{"compound": "excess Co atom in non-crystalline SnO2", "system": "defect charge +2, ensemble average over cells", "method": "HSE06 on r²SCAN geometries", "remark": "not checked against measurements; a learned potential made the glass; a lower path may be missing", "barrier to migrate 10 Å from its lowest site [eV]": 2.86}
{"compound": "4H-CSi", "system": "B_Si-C_Si associate, 4H polytype, charge 0, spin 1/2, on the quasi-cubic site of Si and the quasi-cubic site of Si, about C1 symmetry, nucleus: C with 1 C at 1.57 Å and 2 Si at 1.90 to 1.92 Å, with the most spin", "method": "HSE", "isotropic ¹³C hyperfine coupling a [MHz]": 95.1, "axial ¹³C hyperfine coupling b (A∥ = a + 2b) [MHz]": 61.0, "net spin on the atom (in its Voronoi cell) [electrons]": 0.673, "net s spin on the atom (in its PAW sphere) [electrons]": 0.025, "net p spin on the atom (in its PAW sphere) [electrons]": 0.343}
{"compound": "bare Cu(111) surface", "system": "C atom (bonded to H, 2 C and Ru; one of 5 alike) of intact adsorbed RuCpEt(CO)2, coverage 1.14 × 10¹⁴ cm⁻²", "method": "PBEsol ΔSCF on r²SCAN+rVV10 geometries", "remark": "not checked against measurements; a charge-transfer final state, so the main line may lie higher", "core-level C 1s binding-energy shift (relative to C bonded to H, 2 C and Ru in gaseous RuCpEt(CO)2, after adding the adsorbate-free surface's work function) [eV]": -0.63}
{"compound": "amorphous SiO2 surface with 1.4 free OH/nm²", "system": "etch step (*O)Si(OH)3 + H2O(g) + H2O(g) → *OH + H2O(g) + Si(OH)4(g) (H2O breaking the last Si-O back bond, with a second H2O as the proton's relay; once the site has reacted with 2 H2O), reacting Si initially has O nearest neighbors at 1.62, 1.63, 1.63 and 1.64 Å and loses its bond to the one at 1.64 Å, 1.45 nm² cell", "method": "HSE06-D3(BJ)//r²SCAN+rVV10 with a ωB97M-V cluster correction", "remark": "r2SCAN+rVV10 missed its lab check on barriers; a higher saddle may lie on the way; one patch of a glass that a learned potential made; one site of one small amorphous model; the barrier may be largely the molecule's release from another site; the surface is metastable, as it has a lower form", "activation barrier (from the adsorbed state) [eV]": 2.33, "transition-state energy (relative to the separated reactants) [eV]": 0.10, "reverse barrier (from the adsorbed products) [eV]": 0.80, "overall barrier (largest rise from any state to a later one, desorption included) [eV]": 3.15}
{"compound": "Ru", "space_group": "Fm-3m", "system": "under a constant hydrostatic tension of 2 GPa, in tension along [100], other stresses relaxed, stress and strain counted from the hydrostatic state", "method": "RPBE", "remark": "not checked against measurements; in r2SCAN an instability sets in before the peak", "ideal tensile strength (first peak of the true stress) [GPa]": 42.7, "engineering tensile strain at the peak stress [%]": 22.5}
{"compound": "the aqueous cleavage of the W-O bond of WO2(OH)-OWO2OH (a cluster model of WO3) by HCl", "system": "3 further explicit waters, etchant at 1 mol/L, its parts already together, a path on which the metal first binds the new group", "method": "PBE0-D3(BJ)/SMD//B3LYP-D4", "remark": "this method missed its lab check; the change with temperature is unreliable; the metal has fewer neighbors than in many solids, so may react far more easily than its film; the metal may hold too few waters; ωB97M-V's barriers on metals are below measured ones; forms with a further bridge, which can be much lower, were left out", "log10 of the Eyring rate per bond in s⁻¹ (80 °C, 1 mol/L of preassociated etchant)": 6.2}
{"compound": "adsorbed Nb6 cluster on the basal plane of monolayer 1T-PtSe2", "system": "most stable cluster geometry obtained, surface reaction not included", "method": "rev-vdW-DF2", "remark": "the same calculation in r2SCAN+rVV10 missed its lab check; a much lower form may have been missed; a larger cell may hold a lower, longer shape; rests on an intact structure that is metastable against reacting with the surface; the program warned about an electronic state; the flat form isn't level", "binding energy per atom against free atoms (positive if bound) [eV]": 5.35}
{"compound": "gas-phase reaction B(CH3)(OH)2 + H2O → B(OH)3 + CH4", "method": "PBE0-D3(BJ)//ωB97X-D3(BJ)", "remark": "the same calculation in ωB97M-V missed its lab check on activation energies", "activation enthalpy at 298 K (from separated reactants, singlet path) [kJ/mol]": 136.8}
{"compound": "scandium aluminum nitride ScAl7N8", "space_group": "No. 8", "system": "point defect Gd_Sc, ordered alloy", "method": "DD-RSH-CAM", "remark": "4f levels left out", "transition level above valence band (+1/0) [eV]": 1.16, "transition level below conduction band (+1/0) [eV]": 4.85}
{"compound": "gaseous B(OiPr)3", "system": "name: triisopropoxyborane", "method": "binary-encounter-Bethe (BEB) theory on G0W0 levels//ωB97X-D3(BJ)", "remark": "not checked against measurements", "electron-impact ionization rate coefficient (Maxwellian electrons, kT = 2 eV) [m³/s]": 4.5e-16, "electron-impact ionization rate coefficient (Maxwellian electrons, kT = 3 eV) [m³/s]": 4.6e-15, "electron-impact ionization rate coefficient (Maxwellian electrons, kT = 5 eV) [m³/s]": 3.5e-14, "electron-impact ionization rate coefficient (Maxwellian electrons, kT = 10 eV) [m³/s]": 2.1e-13}
{"compound": "aluminum nitride AlN", "system": "C_N-V_Al associate, net magnetization 0 μB (q = +2), 1 μB (q = +1)", "method": "DD-r²SCAN", "remark": "it has rearranged away from the named sites; the same atoms are lower as another defect; one charge is never the lowest (negative U); an unsure charge correction; such values missed their lab check", "relaxation energy (charge +2, from the geometry of charge +1) [eV]": 1.26, "Huang Rhys factor (charge +2, from the geometry of charge +1)": 16, "effective phonon energy (charge +2, along the +2/+1 configuration coordinate) [meV]": 74, "relaxation energy (charge +1, from the geometry of charge +2) [eV]": 1.22, "Huang Rhys factor (charge +1, from the geometry of charge +2)": 16, "effective phonon energy (charge +1, along the +2/+1 configuration coordinate) [meV]": 70}
{"compound": "pristine (010) surface of β-Ga2O3", "system": "ordered monolayer of the amine C4H11N (R-NH2 → RNH2*, R = butyl), 2.91 molecules per square nanometre, with 2 in the computational cell", "method": "rev-vdW-DF2", "remark": "this kind of calculation missed its lab check; such tilts were far too large; includes a rearrangement of the surface", "mean tilt of the tails from the surface normal [degrees]": 68.5}
{"compound": "InGaAs2", "system": "recoiling Ga atom, CuAu-ordered zinc blende structure, bonded to 4 As, 144-atom cell at 0 K, kicked about 3° off [-1-1-1], 68° from pointing at a bonded neighbour, on a line that passes 2.2 Å from the In atom 3.5 Å ahead, one trajectory after a recoil of 7.57 eV", "method": "r²SCAN molecular dynamics", "potential energy over the perfect crystal's (at 58 fs) [eV]": 4.20, "potential energy over the perfect crystal's (at 91.42 fs) [eV]": 5.51, "potential energy over the perfect crystal's (at 135.01 fs) [eV]": 5.53, "potential energy over the perfect crystal's (at 195.01 fs) [eV]": 6.24, "potential energy over the perfect crystal's (at 292.51 fs) [eV]": 6.15, "potential energy over the perfect crystal's (at 435.01 fs) [eV]": 6.14}
{"compound": "anatase O2Ti", "system": "Al_Ti-N_O associate, C1 geometry, q = +4", "method": "r²SCAN", "remark": "the structure may be metastable in r2SCAN", "mean distance from N to 2 O neighbours (for the defect's N) [Å]": 1.264, "mean distance from Al to 2 O neighbours (for the defect's Al) [Å]": 1.758, "net spin moment [μB]": 0}
{"compound": "Ti", "space_group": "P63/mmc", "system": "free-standing 3.01 nm thick (0001) film, 13 atomic layers", "method": "r²SCAN", "remark": "magnetic here, unlike the bulk, perhaps spuriously", "relaxed interlayer spacing (layers 1 and 2 from the top) [Å]": 2.198, "relaxed interlayer spacing (layers 2 and 3 from the top) [Å]": 2.405, "relaxed interlayer spacing (layers 3 and 4 from the top) [Å]": 2.285}
{"compound": "gas-phase ligand-exchange reaction MoO2Br2 + Ga(CH3)3 → MoO2(CH3)Br + Ga(CH3)2Br", "method": "ωB97X-D3(BJ)", "Mo-C distance (new bond in the first product) [Å]": 2.09, "Mo-C Mayer bond order (new bond in the first product)": 1.07, "Hirshfeld charge on the Mo in the first product [e]": 0.86, "Ga-Br distance (new bond in the second product) [Å]": 2.31, "Ga-Br Mayer bond order (new bond in the second product)": 1.02, "Hirshfeld charge on the Ga in the second product [e]": 0.50}
{"compound": "isolated Mn adatom on Pt(111) under 1.5% biaxial compressive strain", "method": "transition-state theory on RPBE with r²SCAN+rVV10's prefactor", "remark": "not checked against measurements", "rate per path of hopping in the easiest direction (25 °C) [s⁻¹]": 1.2e+10, "rate per path of hopping in the easiest direction (100 °C) [s⁻¹]": 3.5e+10, "rate per path of hopping in the easiest direction (250 °C) [s⁻¹]": 1.2e+11}
{"compound": "ordered inverse spinel O4SnZn2", "space_group": "No. 91", "system": "point defect Pt_Sn", "method": "DD-RSH-CAM", "lowest stable charge [e]": 0.00}
{"compound": "short-circuited metal-ferroelectric-metal capacitor with (001)-oriented Pca21 Hf0.5Zr0.5O2 and RuAl(110) electrodes", "system": "8 cation planes thick, ordered alloy, CsCl-type RuAl strained to fit the film, abrupt single-domain model, polarization counted from cubic fluorite, with 1/2 O removed and 1/2 N added for each outermost cation at its top interface", "method": "TASK on r²SCAN+rVV10 geometries", "remark": "not checked against measurements", "difference between the polarities in the two interfaces' mean electron barrier (polarized up minus down) [eV]": 0.01}
{"compound": "bare Ag(111)", "system": "ordered monolayer of the phosphonic acid C10H6F17O3P (R-PO(OH)2 → RPO3* + H2, R = 1H,1H,2H,2H-perfluorodecyl), 2.32 molecules per nm², 1 per cell", "method": "rev-vdW-DF2", "remark": "this kind of calculation missed its lab check", "monolayer thickness (from the uncoated surface's top atom to the molecules', not counting H) [Å]": 11.4}
{"compound": "splitting of surface-bound HI into hydrogen and iodine adatoms on the (110) face of molybdenum precovered with 8.9 chlorine atoms per square nanometer", "system": "slab cell with a surface area of 1.12 nm²", "method": "harmonic transition-state theory on rev-vdW-DF2", "remark": "this method missed its lab check on clean surfaces' barriers; the layer rearranges into a higher form than its reference, and a lower one may exist; the barrier may be too low, as DFT didn't follow the whole path", "log10 of the forward rate constant in s⁻¹ (200 °C)": 7.1, "log10 of the forward rate constant in s⁻¹ (300 °C)": 7.9, "log10 of the forward rate constant in s⁻¹ (400 °C)": 8.5, "log10 of the backward rate constant in s⁻¹ (300 °C, per site at unit coverages)": 3.4, "log10 of the reaction probability per collision from the gas (300 °C, if the layer doesn't block it)": -4.7}
{"compound": "clean GaAs (111)A substrate with the (2×2) surface structure", "system": "reaction Zn(C2H5)2(g) → ZnC2H5* + C2H5* (dissociative adsorption; ZnC2H5 goes to the As atom and C2H5 to the Ga atom) at two bonded surface atoms (bare Ga and bare As), in-plane supercell area 1.66 nm²", "method": "RPBE//r²SCAN+rVV10", "remark": "not checked against measurements", "adsorption energy before reaction (negative if bound) [eV]": 0.35, "reaction energy (from the separated reactants to the product) [eV]": -0.55}
{"compound": "diffusion of the pair of substitutional S and a vacancy on Al sites along the coincidence interface of Al3Sc(111) with N-terminated wurtzite AlN(000-1)", "system": "4:13 coincidence cell, rotation angle 13.9°, AlN strained by 3.2% and 3.2%", "method": "RPBE", "remark": "the same calculation in r2SCAN missed its lab check; an idealized interface", "segregation energy from the same defect in bulk Al3Sc (negative if bound) [eV]": -2.09}
{"compound": "SiH2Cl2 adsorbed on Si-terminated MnP-type RhSi(011) (axes b < a < c) precovered with 20.2 Rh per nm²", "system": "1.58 nm² cell", "method": "optB88-vdW//rev-vdW-DF2", "remark": "the same calculation in rev-vdW-DF2 missed its lab check on clean surfaces; an adsorbed state may be short-lived; it may split as it lands", "adsorption energy (negative if bound) [eV]": -0.92}
{"compound": "In-Ga-O in the amorphous phase (In:Ga at. ratio 1:1)", "system": "O atom (bonded to 2 In and 1 Ga at 1.84 to 2.12 Å), undefected host, quenched structure no. 8", "method": "HSE06 on r²SCAN geometries", "remark": "such values missed their lab check; a learned potential made the glass", "quadrupole coupling C_Q of ¹⁷O [MHz]": 3.91}
{"compound": "indium phosphide InP", "space_group": "No. 216", "system": "Al substituting for In at the In core of a 90° Shockley partial, Burgers vector 1/6⟨112⟩, line along ⟨110⟩, glide plane (111), core structure: glide set, with the double-period reconstruction, one defect per 16.7 Å of line", "method": "HSE06 on r²SCAN geometries", "remark": "the same calculation in r2SCAN missed its lab check in Si", "binding energy to the dislocation (positive if they attract, Fermi level 0.82 eV above the valence band) [eV]": 0.19, "binding energy to the dislocation (positive if they attract, Fermi level 1.35 eV above the valence band) [eV]": 0.17}
{"compound": "amorphous Si3N4 with 4.3 NH2 and 4.3 NH per nm²", "system": "etch step (*N)2(*NH)Si(OH) + H2O(g) → (*N)(*NH)Si(OH)2 + *NH (H2O breaking the Si-N back bond (to *N)), at the Si that starts bonded to O at 1.64, N at 1.71, N at 1.79 and N at 1.86 Å, whose 1.86 Å bond breaks, 1.16 nm² cell", "method": "r²SCAN+rVV10", "remark": "not checked against measurements; its edge-sharing tetrahedra may be unusually reactive; one patch of a glass that a learned potential made; one site of one small amorphous model; the surface is metastable, as it has a lower form", "reaction energy (from the separated reactants to the product) [eV]": -1.94}
{"compound": "interstitial H in amorphous In-Sn oxide (In:Sn = 5:1)", "system": "155-atom sample no. 4, Fermi level at the conduction band minimum, against ½H2", "method": "HSE06 (relaxed in HSE06)", "remark": "a learned potential made the glass; not checked against measurements; includes a lasting rearrangement of the glass", "formation energy at the most stable site (charge -1, as a hydroxyl beside two trapped electrons) [eV]": -0.16}
{"compound": "PtAl2", "space_group": "Fm-3m", "system": "fluorite-type structure, under a constant hydrostatic pressure of 4 GPa, in tension along [111], other stresses relaxed, stress and strain counted from the hydrostatic state", "method": "r²SCAN", "remark": "past the first instability in r2SCAN", "distance between the Pt-Al neighbours that the load stretches most (at 15% tensile strain) [Å]": 2.750, "distance between the Pt-Al neighbours that the load stretches most (at 17.5% tensile strain) [Å]": 2.801, "distance between the Pt-Al neighbours that the load stretches most (at 20% tensile strain) [Å]": 2.854, "distance between the Pt-Al neighbours that the load stretches most (at 22.5% tensile strain) [Å]": 2.916, "distance between the Pt-Al neighbours that the load stretches most (at 25% tensile strain) [Å]": 2.981, "distance between the Pt-Al neighbours that the load stretches most (at 27.5% tensile strain) [Å]": 3.048}
{"compound": "amorphous In-Ga-Zn oxide (In:Ga:Zn = 5:1:6)", "system": "O atom (bonded to 3 In at 2.07 to 2.16 Å), defect-free, quenched sample 6", "method": "r²SCAN", "remark": "such values missed their lab check; a learned potential made the glass", "quadrupole coupling C_Q of ¹⁷O [MHz]": 2.80, "field-gradient asymmetry η": 0.81}
{"compound": "bixbyite In2O3", "space_group": "Ia-3", "system": "Ga on In's site next to Mg on In's site, charge 0, spin 1/2, on the In site with 6 O at a mean 2.18 Å and the In site with 6 O at a mean 2.19 Å, about C1 symmetry, nucleus: Mg with 6 O at 2.09 to 2.19 Å, part of the defect, 2.15 Å from the atom with the most spin", "method": "HSE", "remark": "a lower, rearranged state exists", "quadrupole coupling eQVzz/h of ²⁵Mg [MHz]": -4.42, "field-gradient asymmetry η": 0.67, "net spin on the atom (in its Voronoi cell) [electrons]": -0.007, "net s spin on the atom (in its PAW sphere) [electrons]": -0.002, "net p spin on the atom (in its PAW sphere) [electrons]": -0.001}
{"compound": "SnF4(001) surface", "system": "reaction Sn* + F* + C2H6(g) → Sn(C2H5)* + HF(g) at a top Sn atom (originally bonded to 6 F), 1.65 nm² slab cell", "method": "r²SCAN+rVV10", "remark": "not checked against measurements", "reaction energy of the ligand's uptake [eV]": 0.02}